First-principles data

According to r2SCAN+rVV10, Ba3PdBi [P21/m] has an atomic volume of 42.1 Å³/atom. According to r2SCAN + SOC, monoclinic Mn₃Pd₂Au₆ [C2/m, no. 12] has a magnetocrystalline anisotropy constant of 0.081 MJ/m³. At the r2SCAN+rVV10 level, a film of Bi(0001) on NaCl(001) (rock salt structure) shows an interfacial distance of 3.33 Å. According to r2SCAN with HSE06 band edges, Nb substituting for Ti in monoclinic LiTiF₅ [C2/c, no. 15] (remark: further charges may be stable) has a classical barrier height E_b for nonradiative h⁺ capture at q = 0 of 3.04 eV. According to DFT (r2SCAN), orthorhombic Ti₂VAl [Cmcm, no. 63] has a spin-wave stiffness coefficient of 1080 meV Å² and a magnetic exchange stiffness (A_ex) of 13 pJ/m. At the r2SCAN with HSE06 band edges level, a NbAu₂ contact on β-Ga₂O₃(-201) (remark: this method failed its lab check) shows a Schottky barrier height for electrons of 0.49 eV and a Schottky barrier height for holes of 3.70 eV. According to DFT (r2SCAN), recoil-free γ-ray resonance absorption by iridium-193 in orthorhombic Ta₁₄NbIr [Cmmm, no. 65] has an electric quadrupole splitting at the iridium nucleus of -0.56 mm/s, an electric field gradient V_zz at Ir of -3.35 ×10²¹ V/m² and an Ir-site field-gradient asymmetry parameter of 0.69. At the r2SCAN + SOC level, holes in beta-K2Te2 [P63/mmc] (remark: The undoped crystal's own electrons and holes change the coefficient by 10 μV/K or more up to 10¹⁹ per cm³ at 900 K, and the second set's often at heavier doping and lower temperature too. Those values hang on the gap, and on giving electrons and holes the same relaxation time. r2SCAN usually makes a gap too narrow. HSE06 gives these bands a gap of 1.19 eV) shows a maximum PF/τ at 600 K of 8.2 ×10¹⁰ W/(m K² s) and a maximum PF/τ at 900 K of 13 ×10¹⁰ W/(m K² s). According to r2SCAN+U, cubic SrNiO₃ has a width of the largest phonon bandgap of 87 cm⁻¹. According to DFT (r2SCAN), orthorhombic MnNi₄Pt₅ [Pmmm, no. 47] has a Mn-site field-gradient asymmetry parameter of 0.17. At the r2SCAN+rVV10 with HSE06 band edges level, a Td-MoTe₂ contact to BiOBr monolayer (remark: this method failed a lab check: a barrier's change between two contacts, against spectra) shows a Schottky barrier height for electrons of -0.213 eV. At the r2SCAN + SOC level, orthorhombic Cs₂CrBr₂Cl₂ [Cmce, no. 64] shows a Cr orbital magnetic moment (spin quantization axis along b) of -0.007 μ_B and a m_L(Cr) with spins along the c direction of -0.007 μ_B.